Simulation summary

MACE-MPA-0 (machine-learned potential) gives SSe3SnZn3 (P3m1) (remark: without LO-TO splitting) a top optical phonon of 256 cm⁻¹. SOGGA11 predicts that Fr2I6InSc (Fm-3m) (constrained to the Fr2YInI6 lattice) (remark: without LO-TO splitting) has a top optical phonon of 184 cm⁻¹. r2SCAN+D3(BJ) predicts that 1T-hafnium disulphide (at a pressure of 3 GPa) has a change in volume of -6.715 %. HSE06 gives Se3SiTl2 (P-1) (-1.6% equibiaxial strain in (001)) a longest distance from Si to its first shell of neighbours of 2.321 Å and a strain normal to the (001) plane of 0.879 %. r2SCAN gives AgAlO4Zn2 (I-42m) a volume of 12.1 Å³ per atom. optB88-vdW gives H6Mg2Ru (Fm-3m) a mean electron mass of 0.74 electron masses. HSE03 predicts that BeCdHgS3 (P3m1) has a calculated smallest direct gap of 1.681 eV. PBEsol predicts that C2GeNb4Si (P-6m2) has a density of states within about 0.2 eV of the Fermi level of 0.385 states/eV per atom, a shear modulus (Hill average) of 106.3 GPa, a Young's modulus (Hill average) of 273.2 GPa, an elastic constant C11 of 308.9 GPa, an elastic constant C12 of 138.7 GPa and an elastic constant C13 of 179.9 GPa. PET-OMAD-S (machine-learned potential) gives gamma-CuTi (+2.4% equibiaxial strain in (100)) an energy relative to the unstrained cell of 7.414 meV/atom and a mean in-plane stress, positive in tension of 3.492 GPa. PET-OMat-S (machine-learned potential) predicts that MnFe3Ag2Al6 (I4mm) has a transverse speed of sound in a polycrystal of 3.033 km/s and an elastic Debye temperature of 422.0 K. r2SCAN predicts that Ni5Li (P4/mmm) has a net moment of 0.56 μB per atom. PET-OMat-S (machine-learned potential) predicts that GeIrSi (Pmn21) has a transverse speed of sound in a polycrystal of 2.611 km/s and an elastic Debye temperature of 340.6 K. MS-PBEl gives Ti2Ru3Al (P4/mmm) a volume of 14.1 Å³ per atom. LDA predicts that C2CaMgRh2 (Fmmm) has a density of states within about 0.4 eV of the Fermi level of 0.393 states/eV per atom. r2SCAN predicts that GaP (gallium(III) phosphide) (I4/m) (at a pressure of 1 GPa) has a lowest optical phonon at the zone centre (negative if imaginary) of -27.90 cm⁻¹. SevenNet-0 (machine-learned potential) predicts that TiW3 (Immm) (constrained to the TiCr3 lattice) (remark: doubtful: it relaxed to a cell whose proportions differ from the given one's by over 8%) has a lowest optical phonon at the zone centre (negative if imaginary) of 96.17 cm⁻¹. PBEsol gives Al2Co4NbTi (Pmm2) a bulk modulus of 188 GPa. TM gives Cd3Rh4Ti (P4/mmm) a calculated band gap of 0.00 eV. LDA gives As2SSe2 (R-3m) (-2.25% equibiaxial strain in (0001)) an energy relative to the unstrained cell of 9.615 meV/atom and a mean in-plane stress, positive in tension of -3.365 GPa. HSE06 gives SrRu2Ga3 (P6/mmm) (on the lattice of CaRu2Ga3) a density of states within about 0.2 eV of the Fermi level of 0.408 states/eV per atom. PET-MAD-S 1.6 (machine-learned potential) gives Al2As5Ga2In (Imm2) a bulk modulus of 64 GPa. PBEsol gives AlN3ScY (P3m1) (-2% [0001] uniaxial strain) a lowest optical phonon at the zone centre (negative if imaginary) of 155.6 cm⁻¹, a mean lattice thermal conductivity at 300 K of 9.268 W/(m K), a lattice thermal conductivity across the c axis at 300 K of 9.463 W/(m K), a lattice thermal conductivity along the c axis at 300 K of 8.879 W/(m K) and a mean lattice thermal conductivity at 300 K with a single isotope of each element of 9.269 W/(m K). HSE06 predicts that CMn3Zn (Pm-3m) (-2.4% equibiaxial strain in (110)) has a calculated band gap of 0.00 eV. HSE06 gives CdIn4P4Se (R3m) a calculated smallest direct gap of 1.197 eV and a hole mass (harmonic mean over directions) of 0.209 m_e.